Calculated properties

We ran transition-state theory on rev-vdW-DF2//r2SCAN+rVV10 on acetone adsorbed on bare W(110) (1.13 nm² cell) (remark: this method missed its lab check on desorption; the adsorbed molecule has a nearly broken bond) and found that its Arrhenius E_a for molecular desorption at 250 °C is 1.90 eV, its log10[k_des,mol (s⁻¹)] at 150 °C is -3.9, its log10[k_des,mol (s⁻¹)] at 250 °C is 0.5, its log10[k_des,mol (s⁻¹)] at 350 °C is 3.4 and its log10[k_des,mol (s⁻¹)] at 450 °C is 5.5. We ran transition-state theory on optB88-vdW//r2SCAN+rVV10 on MoOF4 adsorbed on OH-terminated amorphous Ta2O5 (4.7 OH nm⁻²) (supercell area of 1.27 nm²) (remark: not checked against measurements; includes a surface proton's move; one patch of a glass that a learned potential made; the slab has a lower form) and found that its Arrhenius E_a for molecular desorption at 250 °C is 1.63 eV, its log10[k_des,mol (s⁻¹)] at 150 °C is -1.1, its log10[k_des,mol (s⁻¹)] at 250 °C is 2.6, its log10[k_des,mol (s⁻¹)] at 350 °C is 5.1 and its log10[k_des,mol (s⁻¹)] at 450 °C is 6.9.